Calculated properties

r2SCAN gives Ga3LiCa (space group I-4m2) (-1.5% uniaxial strain along [100]) a V/N of 19.2 Å3/atom.

vdW-DF-cx gives scandium oxide chloride (space group Pmmn) a V/N of 18.8 Å3/atom.